Computed values

[rev-vdW-DF2] XeF2 adsorbed on bare Cu(100), coverage 0.99 per nm², reacted: split into Xe (on Cu) and 2 × F (on Cu), 2 Xe-F bonds opened: shortest F_ads–Cu_surf bond distance = 1.96 Å